Simulation summary

Crystal & System & Method & Remark & Second-moment width √M$_2$ of the whole EPR spectrum from In, Ga and H hyperfine couplings (mean value for 12 sites) [mT] & Narrowest overall EPR linewidth (standard deviation) from In, Ga and H hyperfine interactions across 12 sites [mT] & SD of the complete ESR hyperfine pattern from In, Ga and H (maximum of 12 sites) [mT] & 1σ dispersion across 12 sites of the root-mean-square width of the complete electron paramagnetic resonance spectrum from In, Ga and H hyperfine couplings [mT] \\
\hline
reduced-density amorphous InGaZnO$_4$ (ρ = 4.75 g cm⁻³) & O vacancy holding one H (charge 0; with one electron trapped on metals) & LAK on r²SCAN geometries & not checked against measurements; a learned potential made the glass; such forms are almost never the stable ones; some sites may ionize in a larger cell & 489.4 & 72.3 & 813.0 & 264.6 \\